Computed values

- HfPt2S6 (space group R-3, #148): HSE06+D3 electron effective mass 1.04 m_e
- ordered AgSe0.5S1.5 (space group Cc, #9): MS1 electron effective mass 0.46 m_e
- CdHg2ZnS4 (space group I-42m): DFT (PBEsol) electron effective mass 0.05 m_e
- ordered PdSi0.5Ge0.5Se3 (space group Cm, #8): r2SCAN+rVV10 electron effective mass 0.36 m_e
- Al3PAs2 (space group Cmc2_1, #36): TPSS (remark: doubtful) electron effective mass 0.31 m_e
- YCuSnS3 (space group Ama2, #40): DFT (PBEsol) (remark: doubtful) electron effective mass 0.83 m_e
- ordered In0.8Al0.2As0.1P0.1Sb0.8 (space group C222, #21): DFT (r2SCAN) electron effective mass 0.03 m_e
- strontium pyrotantalate (space group C2/m, #12): r2SCAN+D3(BJ) (remark: doubtful) electron effective mass 2.15 m_e
- Sr2BaCd3Pb2Te8 (space group C2/m, #12): DFT (r2SCAN) electron effective mass 0.17 m_e
- PdSiSe3 (space group C2/m): rev-vdW-DF2 electron effective mass 0.33 m_e
- SrCa2V2O8 (space group C2/m, #12): DFT (r2SCAN) (remark: doubtful) electron effective mass 2.22 m_e
- Be2SnGeP4 (space group I-4): DFT (r2SCAN) electron effective mass 0.35 m_e